First-principles data

Within GGA-PBE, ZrTaAlC (space group P3m1) (remark: doubtful) is found to have an energy per atom referenced to the P-3m1 atomic arrangement of -14.55 meV per atom.

hexagonal TiNbAlC (space group P6₃mc, hexagonal) was studied in PET-MAD-S 1.6 (machine-learned potential), where its energy per atom referenced to the P-3m1 atomic arrangement equals -28.05 meV per atom.